Q: What does DFT-LDA give for rhombohedral Ti2NAs in No. 160?
A: The formation energy is -1.56 eV atom⁻¹.

Q: What does MS2 give for GaBr2I in P63/mmc?
A: The calculated Eg (direct) is 1.561 eV.

Task: estimate the PBEsol+SOC result for tetragonal PdFeOTe in No. 129 (-1.5% strain applied along the [110] axis).
Answer: net spin moment 0.76 μB/atom

Q: What does HSE06 hybrid DFT give for monoclinic PbCd3TeSSe2 in No. 8 (with the lattice vectors of PbZn3TeSSe2) (remark: doubtful: a control may not isolate what it is meant to, or may not be quite as described)?
A: The calculated Eg (direct) is 2.442 eV.

Task: estimate the r2SCAN meta-GGA result for rhombohedral HfMoGe2 in No. 166.
Answer: D_calc 9.608 g cm⁻³, mean nearest-neighbour distance 2.600 Å, lattice parameter a 3.689 Å, c lattice constant 18.47 Å and average Mo-site bond length (6 nearest neighbors) 2.571 Å

Q: What does SevenNet-0 (machine-learned potential) give for tetragonal SrRhGe3 in No. 107 (under 5 GPa pressure)?
A: The wavenumber of the lowest-lying optical phonon at the Brillouin zone centre (negative if imaginary) is 59.98 cm-1.

Task: estimate the G0W0+BSE result for cubic RbTaF6 in No. 225 (+1% strain applied along the [111] axis).
Answer: binding energy Eb of the lowest-energy direct exciton 4.923 eV, E_opt (first bright exciton) 7.188 eV and BSE refractive index at 589 nm 1.324

Task: estimate the SevenNet-l3i5 (machine-learned potential) result for Hf3ZrTa2Nb2Ge4 in C2.
Answer: polycrystalline transverse sound velocity 2.146 km s⁻¹ and elastic-constant Debye temperature TD 271.5 K

Q: What does GFN1-xTB (tight binding) give for orthorhombic ordered Ga0.75In0.25P0.75Sb0.25 in No. 38?
A: The elastic-constant Debye temperature TD is 300.5 K.

Q: What does PET-OMAD-S (machine-learned potential) give for trigonal SrAl2C2 in No. 164?
A: The wavenumber of the lowest-lying optical phonon at the Brillouin zone centre (negative if imaginary) is 142.3 cm-1.

Task: estimate the GGA-PBEsol result for monoclinic ordered Mg0.75Cd0.25O in No. 12.
Answer: directionally averaged hole effective mass (harmonic mean) 1.189 m₀, G_VRH 89.77 GPa, polycrystalline Young's modulus (Hill) 224.8 GPa, Poisson's ratio from the Hill-averaged bulk and shear moduli 0.252 and polycrystalline longitudinal sound velocity 7.362 km s⁻¹

Q: What does SevenNet-l3i5 (machine-learned potential) give for Ta4Mo in R-3m?
A: The wavenumber of the lowest-lying optical phonon at the Brillouin zone centre (negative if imaginary) is 95.06 cm-1.